Computed values

Formula; Symmetry; Case; Theory; Remark; Result
ordered KSe0.5S0.5; P6_3mc; +4.5% biaxial strain in the (0001) plane; DFT (PBEsol); doubtful; "average high-frequency dielectric constant 3.847; mean long-wavelength refractive index 1.962"
Na6TePo2; Immm; -; DFT (PBEsol); -; "average high-frequency dielectric constant 4.961; mean long-wavelength refractive index 2.227"
NaZnBN2; I-4m2; -; AM05; -; "average high-frequency dielectric constant 3.792; mean long-wavelength refractive index 1.947"
RbAuSeTe2; C2/c; -; DFT (PBEsol); doubtful; "average high-frequency dielectric constant 14.36; mean long-wavelength refractive index 3.790"
GeC; P42/mnm; -; DFT (PBEsol); -; "average high-frequency dielectric constant 7.893; mean long-wavelength refractive index 2.809; birefringence Δn (n_e − n_o) -0.085"
LiScTe2; P-3m1; -; DFT (PBEsol); doubtful; "average high-frequency dielectric constant 12.50; mean long-wavelength refractive index 3.535"
MgSbS2I; C2/m; -; DFT (r2SCAN); -; "average high-frequency dielectric constant 6.914; mean long-wavelength refractive index 2.629"
KHCl2; I4/mcm; -; DFT-LDA; -; "average high-frequency dielectric constant 2.612; mean long-wavelength refractive index 1.616; birefringence Δn (n_e − n_o) -0.137"
TaNbV2O10; Amm2; -; N12; -; "average high-frequency dielectric constant 5.332; mean long-wavelength refractive index 2.309"
RbO; Cmce; -; DFT-LDA; -; "average high-frequency dielectric constant 2.849; mean long-wavelength refractive index 1.688"
ordered In0.4Ga0.2Al0.4Sb; I-4m2; -; r2SCAN+D3(BJ)-ATM; doubtful; "average high-frequency dielectric constant 13.00; mean long-wavelength refractive index 3.605"
K2AlGaS4; C2; -; r2SCAN+D3(BJ); -; "average high-frequency dielectric constant 3.437; mean long-wavelength refractive index 1.854"
Fr6H2Br3Cl; Cm; -; DFT (PBEsol); -; "average high-frequency dielectric constant 2.960; mean long-wavelength refractive index 1.720"
NaLiLaYTe4; P2/m; -; DFT (PBEsol); doubtful; "average high-frequency dielectric constant 8.219; mean long-wavelength refractive index 2.867"
LuScInF7; Amm2; -; DFT (r2SCAN); -; "average high-frequency dielectric constant 2.714; mean long-wavelength refractive index 1.647"
AcHgO6I; P312; -; AM05; -; "average high-frequency dielectric constant 4.098; mean long-wavelength refractive index 2.024; birefringence Δn (n_e − n_o) -0.157"